Computed values

1. NbN on nitride planes Al·Al·Al·Al·Ga·Al·Al·Al·Ga·Al·Al on GaN at +0% strain, In in channel plane 4: LDA (remark: planes in order from the GaN) sheet concentration Ns 23.1 10¹²/cm², averaged barrier height φ_avg 1.56 eV, lowest buckling distance among the nitride planes 0.54 Å, depth of the 2DEG in the channel 7.46 Å, sub-band splitting 1.01 eV
2. TiN on nitride planes Al·Al·Al·Al·Al·Al·Al·Al·Al on GaN at −1.5% strain, In in channel plane 2: PBE (remark: planes in order from the GaN) sheet concentration Ns 20.1 10¹²/cm², averaged barrier height φ_avg 1.87 eV, lowest buckling distance among the nitride planes 0.60 Å, depth of the 2DEG in the channel 3.79 Å, sub-band splitting 0.964 eV
3. MoN on nitride planes Al·Al·Ga·Al·Ga·Al·Ga·Al·Ga·Al on GaN at −2% strain, Al in channel plane 6: LDA (remark: planes in order from the GaN) sheet concentration Ns 4.80 10¹²/cm², averaged barrier height φ_avg 1.24 eV, lowest buckling distance among the nitride planes 0.57 Å, depth of the 2DEG in the channel 21.1 Å, sub-band splitting 0.294 eV
4. Hf/AlN/GaN heterostructure with a 12-monolayer barrier and In in plane 4 of the channel under +0% strain: LDA (remark: planes in order from the GaN) sheet concentration Ns 51.1 10¹²/cm², averaged barrier height φ_avg 1.19 eV, lowest buckling distance among the nitride planes 0.53 Å, depth of the 2DEG in the channel 7.10 Å, sub-band splitting 0.963 eV
5. TaC on nitride planes Al·Al·Al·Al·Al·Al·Al·Al·Al·Al·Al·Al on GaN at −2.4% strain, In in channel plane 3: PBE (remark: planes in order from the GaN) sheet concentration Ns 21.8 10¹²/cm², averaged barrier height φ_avg 2.13 eV, lowest buckling distance among the nitride planes 0.61 Å, depth of the 2DEG in the channel 5.96 Å, sub-band splitting 1.17 eV
6. NbC on nitride planes Al·Al·Al·Al·Al·Al·Al·Al·Al·Al·Ga on GaN at −2.4% strain, In in channel plane 3: PBE (remark: planes in order from the GaN) sheet concentration Ns 16.7 10¹²/cm², averaged barrier height φ_avg 2.22 eV, lowest buckling distance among the nitride planes 0.61 Å, depth of the 2DEG in the channel 5.99 Å, sub-band splitting 1.16 eV
7. TiC/(AlN)_13/GaN stack with ε = +0% and In at channel plane 6: LDA (remark: planes in order from the GaN) sheet concentration Ns 24.0 10¹²/cm², averaged barrier height φ_avg 2.17 eV, lowest buckling distance among the nitride planes 0.55 Å, depth of the 2DEG in the channel 11.4 Å, sub-band splitting 0.676 eV